{"formula": "LuSBr", "sg": "Pmmn, No. 59", "case": "neutral H at an interstitial site, supercell size: 24 atoms", "xc": "HLE17", "total spin moment ms of the cell [Bohr magnetons]": 1, "maximum local spin moment [Bohr magnetons]": 0.283}